Computed values

A neutral O vacancy (next to 1 Ti) in BaTiO3 (space group Amm2) (30-atom cell) was studied in revPBE (remark: doubtful: the moment doesn't fit the electron count, so bands are partly filled on this k-mesh), where its net spin moment of the cell equals 1.114 μB and its largest spin moment on one atom equals 0.280 μB.

The Co(Cr) defect in CrAlO2Cl2 (space group Pmm2) (1/4 substitution) was studied in r2SCAN+rVV10, where its net spin moment of the cell equals 11 μB and its largest spin moment on one atom equals 2.772 μB.

Within DFT-PBEsol, a neutral Mg vacancy (site 3 of 4) in MgS (space group P63mc) (64-atom cell) is found to have a net spin moment of the cell of 2 μB and a largest spin moment on one atom of 0.381 μB.

The neutral V(Cd) defect in ordered CdSe0.75S0.25 (space group P-43m) (32-atom simulation cell) was studied in PBE+rVV10L (remark: doubtful: the moment doesn't fit the electron count, so bands are partly filled on this k-mesh), where its net spin moment of the cell equals 0.768 μB and its largest spin moment on one atom equals 0.072 μB.